Computed values

Compound	Case	Method	Remark	Hf 4f7/2 core ionization energy (relative to the vacuum level of the surface with no adsorbate, calibrated using one experimental peak) [eV]
a-HfO$_2$ with F coverage of 6.7 nm⁻²	surface Hf atom (bonded to 5 O and F, and to Ru of the adsorbate; 3.3 Å below the adsorbate-free surface's top heavy atom) beside intact adsorbed RuCp2, coverage 0.84 per nm²	HSE06 ΔSCF on r2SCAN+rVV10 geometries	its lab check passed, but had no case like this; one small patch, and a learned potential made the glass; the surface is metastable, as it has a lower form; its calibration, in a metal, may not carry over; less sure for a transition metal in a compound	22.63